Task: estimate the HISS + transition-state theory with r2SCAN prefactors result for V_O defect in amorphous Ga-Zn oxide, Ga/Zn = 1/2 (156-atom sample no. 6) (remark: a learned potential made the glass; not checked against measurements).
Answer: log₁₀ Dq (cm² s⁻¹), q = +2, at 100 °C -16.7, log₁₀ Dq (cm² s⁻¹), q = +2, at 200 °C -13.6, log₁₀ Dq (cm² s⁻¹), q = +2, at 300 °C -11.5 and log₁₀ Dq (cm² s⁻¹), q = +2, at 400 °C -10.1

Q: What does HISS + transition-state theory with r2SCAN prefactors give for amorphous gallium zinc oxide (Ga:Zn = 1:5 in atomic ratio) with interstitial hydrogen (150-atom sample no. 6) (remark: a learned potential made the glass; the activation energy is too high, to judge by measurements)?
A: The log₁₀ Dq (cm² s⁻¹), q = +1, at 100 °C is -21.9, the log₁₀ Dq (cm² s⁻¹), q = +1, at 200 °C is -17.6, the log₁₀ Dq (cm² s⁻¹), q = +1, at 300 °C is -14.8 and the log₁₀ Dq (cm² s⁻¹), q = +1, at 400 °C is -12.8.